Mn3PSe8 in R-3m; r²SCAN+rVV10; mean Bader basin volume (Mn): 10.0 Å³; mean Bader basin volume (P): 13.1 Å³; mean Bader basin volume (Se): 26.8 Å³
MgScSi in I4/mmm; r²SCAN; mean Bader basin volume (Sc): 12.5 Å³; mean Bader basin volume (Mg): 6.6 Å³; mean Bader basin volume (Si): 35.9 Å³
ZrAs in R3m; r²SCAN; mean Bader basin volume (Zr): 15.0 Å³; mean Bader basin volume (As): 26.0 Å³
Ga7Fe5Y in Imm2; r²SCAN; mean Bader basin volume (Y): 14.8 Å³; mean Bader basin volume (Fe): 13.0 Å³; mean Bader basin volume (Ga): 15.7 Å³
olivine InLiGeO4; r²SCAN; mean Bader basin volume (Li): 3.2 Å³; mean Bader basin volume (In): 11.8 Å³; mean Bader basin volume (Ge): 7.9 Å³; mean Bader basin volume (O): 14.7 Å³
Rh2FeMg in Fm-3m; r²SCAN; mean Bader basin volume (Mg): 4.8 Å³; mean Bader basin volume (Fe): 11.2 Å³; mean Bader basin volume (Rh): 19.7 Å³
Li2RbIBr2 in P21/m; r²SCAN+rVV10; mean Bader basin volume (Rb): 30.9 Å³; mean Bader basin volume (Li): 3.8 Å³; mean Bader basin volume (I): 57.2 Å³; mean Bader basin volume (Br): 44.6 Å³
Fe4ZnGe in C2/m; r²SCAN; mean Bader basin volume (Fe): 11.7 Å³; mean Bader basin volume (Zn): 11.8 Å³; mean Bader basin volume (Ge): 14.9 Å³